First-principles data

[PET-OMat-S+D3(BJ) (machine-learned potential)] GaIn3Se3Te in Pm, no. 6 (remark: without LO-TO splitting): highest-frequency Γ mode without LO–TO splitting = 247 1/cm
[GGA-PBEsol] Ta4PtNi in P4/mcc (remark: without LO-TO splitting): highest-frequency Γ mode without LO–TO splitting = 304 1/cm
[MACE-MPA-0 (machine-learned potential)] MnRu2Ta3 in P4/mmm, no. 123 (remark: without LO-TO splitting): highest-frequency Γ mode without LO–TO splitting = 198 1/cm
[GGA-PBEsol] PdAu2Sn6 in C2/m (remark: without LO-TO splitting): highest-frequency Γ mode without LO–TO splitting = 180 1/cm
[PET-OMat-S+D3(BJ) (machine-learned potential)] AsCoO6Sr in P312, no. 149 (remark: without LO-TO splitting): highest-frequency Γ mode without LO–TO splitting = 677 1/cm
[GGA-PBEsol] double perovskite La2MgO6Zr (remark: without LO-TO splitting): highest-frequency Γ mode without LO–TO splitting = 668 1/cm
[PET-OMat-S (machine-learned potential)] AuSiY in P-62m, no. 189 (remark: without LO-TO splitting): highest-frequency Γ mode without LO–TO splitting = 282 1/cm
[GGA-PBEsol] ScAuGa in P63/mmc (remark: without LO-TO splitting): highest-frequency Γ mode without LO–TO splitting = 266 1/cm
[GGA-PBEsol] Bi2Ca3HNa in Immm, no. 71 (remark: without LO-TO splitting): highest-frequency Γ mode without LO–TO splitting = 886 1/cm
[PET-OMat-S (machine-learned potential)] AuLaN in P4/nmm, no. 129 (remark: without LO-TO splitting): highest-frequency Γ mode without LO–TO splitting = 404 1/cm
[PET-OMat-S (machine-learned potential)] Fe4Ni3Pt in R3m, no. 160 (remark: without LO-TO splitting): highest-frequency Γ mode without LO–TO splitting = 284 1/cm
[GGA-PBEsol] ZrPd6Au2 in C2/m (remark: without LO-TO splitting): highest-frequency Γ mode without LO–TO splitting = 195 1/cm
[GGA-PBEsol] B6MgSc2 in P6/mmm, no. 191 (remark: without LO-TO splitting): highest-frequency Γ mode without LO–TO splitting = 777 1/cm
[GGA-PBEsol] Sc2SbSe in Pnma (remark: without LO-TO splitting): highest-frequency Γ mode without LO–TO splitting = 296 1/cm
[SevenNet-0 (machine-learned potential)] AlCuMnPt in F-43m, no. 216 (remark: without LO-TO splitting): highest-frequency Γ mode without LO–TO splitting = 226 1/cm
[GGA-PBEsol] MgRhRuSi in F-43m, no. 216 (remark: without LO-TO splitting): highest-frequency Γ mode without LO–TO splitting = 367 1/cm